Calculated properties

With hybrid DFT (HSE06), we obtain for the point defect F$_{i}$ in rhombohedral bismuth telluride a nearest-neighbour F–Bi distance, charge state +1 of 2.25 angstrom.